Computed values

## a-SiO₂ (4.1 OH/nm²), MoO2Cl2 adsorbed on a full inhibitor layer of butylphosphonic acid (bound by BuPO3H2 + OH* → PC4H10O3* + H2O; 3.4 per nm²), supercell area 1.45 nm², p_gas = 10 Pa
transition-state theory on ωB97M-V//r2SCAN+rVV10 results
remark: not checked against measurements; one patch of a glass that a learned potential made; the slab has a lower form; with estimated vibrations
log10 θ_mol,eq (fractional, non-reactive) at 400 °C: -6.7

## a-Si₃N₄ slab terminated by NH₂ (4.3 nm⁻²) and NH (4.3 nm⁻²), bis(ethylcyclopentadienyl)ruthenium adsorbed on a full inhibitor layer of acetic acid (bound by AcOH + NH2* → C2H3O2* + NH3; 4.3 per nm²), supercell area 1.16 nm², p_gas = 10 Pa
transition-state theory on r2SCAN+rVV10 results
remark: not checked against measurements; one patch of a glass that a learned potential made; the slab has a lower form; with estimated vibrations
log10 θ_mol,eq (fractional, non-reactive) at 250 °C: -7.0

## clean Ru(0001) surface, (cyclopentadienyl)tris(dimethylamido)hafnium adsorbed on a full inhibitor layer of benzaldehyde (bound by benzaldehyde → C7H5O* + ½ H2; 2.5 per nm²), supercell area 1.57 nm², p_gas = 10 Pa
transition-state theory on r2SCAN+rVV10 results
remark: not checked against measurements; with estimated vibrations
log10 θ_mol,eq (fractional, non-reactive) at 250 °C: -6.3